First-principles data

CuRhF₆ in #148, neutral Rh_Cu defect, 32-atom supercell, elemental reference states by r2SCAN-L (remark: doubtful: it includes the strain energy of another functional's geometry) -> E_form -0.36 eV
PtNi₃Si₅ in #156, Ga_Si defect (site 5 of 5), 1-in-20 replacement by PBEsol -> DOS near E_F (about ±0.4 eV) 0.299 states/eV per atom